We ran HSE on germanium substituting for magnesium in Al₂MgO₄ (I4₁/amd, no. 141) (1 in 4) (remark: doubtful: it includes the strain energy of another functional's geometry) and found that its substitution energy is 6.1 eV.

When arsenic substituting for tin in černýite (SnCdCu₂S₄) (1 in 4) is calculated with r2SCAN+D3(BJ), the substitution energy is 1.8 eV.

When silicon substituting for arsenic in ordered TaAs₀.₄P₀.₆ (P6̄m2, no. 187) (1 in 6) is calculated with r2SCAN+SOC (remark: doubtful: it includes the strain energy of another functional's geometry), the substitution energy is 1.1 eV.

When iodine substituting for tellurium (site 2 of 3) in Cd₃SeTe₂ (P4̄m2, no. 115) (1 in 8) is calculated with GGA-PBEsol, the substitution energy is 0.6 eV.

We ran HSE on gold substituting for titanium in TiS₂ (I4₁/amd, no. 141) (1 in 8) (remark: doubtful: it includes the strain energy of another functional's geometry) and found that its substitution energy is 6.0 eV.

When antimony substituting for tin (7-fold site) in Sn₄NiPd₂ (R3̄m, no. 166) (1 in 16) is calculated with r2SCAN+SOC, the substitution energy is 0.2 eV.

When Ge substituting for Sb (site 1 of 3) in Ga7P2As2Sb3 (Cm) (1 in 9) is calculated with r2SCAN-L (remark: doubtful: it includes the strain energy of another functional's geometry), the substitution energy is 0.3 eV.

When sodium substituting for aluminum in chalcopyrite AlAgS₂ (1 in 8) is calculated with r2SCAN+D3(BJ)-ATM (remark: doubtful: it includes the strain energy of another functional's geometry), the substitution energy is 3.4 eV.

When lead substituting for silver (site 2 of 4) in Cu₂Ag₇ (P3̄m1, no. 164) (1 in 28) is calculated with TM (remark: doubtful: it includes the strain energy of another functional's geometry), the substitution energy is 0.5 eV.

When hafnium substituting for barium (site 1 of 2) in Ru₂CaBa₃O₉ (P3̄m1, no. 164) (1 in 6) is calculated with r²SCAN (remark: doubtful), the substitution energy is -0.4 eV.

We ran PET-OMat-S (machine-learned potential) on phosphorus substituting for germanium (next to 2 Ge and 2 Si) in Sn₃Ge₄Si₅ (Pm, no. 6) (1 in 8) and found that its substitution energy is 0.4 eV.

We ran optB86b-vdW on Pb substituting for In (site 1 of 2) in In4GaAlAs6 (C222) (1 in 8) (remark: doubtful: it includes the strain energy of another functional's geometry) and found that its substitution energy is 1.1 eV.

We ran HSE on boron substituting for carbon in Y₂CN₂O₂ (P6₃/mmc, no. 194) (1 in 6) (remark: doubtful: it includes the strain energy of another functional's geometry) and found that its substitution energy is 1.3 eV.

We ran HSE on sulfur substituting for oxygen (site 1 of 2) in SnCoSc₂O₆ (R3, no. 146) (1 in 24) (remark: doubtful: the cell isn't fully relaxed) and found that its substitution energy is 3.8 eV.

When Sn substituting for Al in LaPt3Al2 (P6/mmm) (1 in 12) is calculated with GGA-PBEsol, the substitution energy is 1.3 eV.

We ran r²SCAN on Sb substituting for Si (9-fold site) in MgRh6Si4 (P-6m2) (1 in 12) and found that its substitution energy is 1.7 eV.

We ran HSE on niobium substituting for vanadium in V₂Ca₃O₈ (C2/m, no. 12) (1 in 8) and found that its substitution energy is -0.2 eV.

When Cu substituting for Zn (8-fold site) in Ca5Zn3 (Fmmm) (1 in 12) is calculated with GGA-PBEsol, the substitution energy is 0.4 eV.

We ran r²SCAN on chromium substituting for gallium in GaCoMn₂ (F4̄3m, no. 216) (1 in 8) (remark: doubtful: the run may have ended in a false, metastable or unconverged electronic or spin state) and found that its substitution energy is 1.4 eV.

When Fe substituting for Ru in Mo2RuAl5 (P4/mmm) (1 in 4) is calculated with r²SCAN (remark: doubtful: the cells may be in different spin or electronic states, so their differences needn't come from the stated change), the substitution energy is -0.5 eV.

When Sb substituting for P (site 1 of 2) in hexagonal ZrP (P63/mmc) (1 in 16) is calculated with GGA-PBEsol, the substitution energy is 2.7 eV.

We ran PET-OMat-S (machine-learned potential) on Pb substituting for Ge in Mg2GeO4 (Fd-3m) (1 in 8) and found that its substitution energy is 3.0 eV.

When nitrogen substituting for oxygen (next to 3 Bi) in Bi₄MgO₈ (P1̄, no. 2) (1 in 16) is calculated with GGA-PBEsol, the substitution energy is 4.1 eV.

When silicon substituting for aluminum (4-fold site) in Al₅InCaBa₄ (P6̄m2, no. 187) (1 in 20) is calculated with BEEF-vdW, the substitution energy is -0.1 eV.